PtCd4 [I4/m] was studied in SOGGA (remark: doubtful: it includes the strain energy of another functional's geometry), where its energy of formation equals -0.15 eV/atom. YInI$_6$ [C2] was studied in r2SCAN+D3(BJ), where its energy of formation equals -1.40 eV/atom. Within HSE06, NaBeP [P4/nmm] is found to have an energy of formation of -0.53 eV/atom. Ti$_2$GaGe$_3$ [Amm2] was studied in r2SCAN+SOC (remark: doubtful: it includes the strain energy of another functional's geometry), where its energy of formation equals -0.46 eV/atom. Within HSE06, Pt5In3 [Pbam] is found to have an energy of formation of -0.61 eV/atom. Within AM05, Nb$_3$Te [Pm$\bar{3}$n] is found to have an energy of formation of -0.25 eV/atom. Within r²SCAN, Ta$_2$Ru [I4/mmm] is found to have an energy of formation of -0.33 eV/atom. Zr$_5$GeN$_8$ [I$\bar{4}$] was studied in PBEsol, where its energy of formation equals -1.30 eV/atom.